- gaseous FeH2, name: iron dihydride: ωB97X-D3(BJ) Fe–H distance (center to ligand) 1.656 Å, hydrogen–iron–hydrogen angle 180 degrees
- gaseous FeH⁻, quintet, anion of: iron monohydride: ωB97X-D3(BJ) Fe–H interatomic distance 1.703 Å
- gaseous FeH2(CO)4, name: tetracarbonyldihydridoiron: ωB97X-D3(BJ) Fe–H distance (center to ligand) 1.509 Å, shortest centre–ligand Fe–C bond distance 1.794 Å, longest Fe–C distance from the central atom to a ligand 1.821 Å, minimum C-Fe-C angle 99 degrees, widest C–Fe–C angle 152 degrees, smallest C–Fe–H bond angle 80 degrees